DFT results

compound & space group & system & method & result \\
\hline
orthorhombic TiZrBa₂O₆ & Pmm2, No. 25 & at 3 GPa & r2SCAN+D3(BJ)-ATM & cell volume per atom 14 Å³/atom \\
monoclinic ordered Sc₀.₁₂₅Al₀.₈₇₅N & Cm, No. 8 & +3% shear strain between [100] and [001] & LDA & electron band mass 0.34 m₀ \\
rhombohedral Pb₃Si & R3m, No. 160 & - & PET-MAD-S 1.6 (machine-learned potential) & cell volume per atom 36 Å³/atom \\
trigonal AlGa₂N₂As & P3m1, No. 156 & - & revTPSS & cell volume per atom 14 Å³/atom \\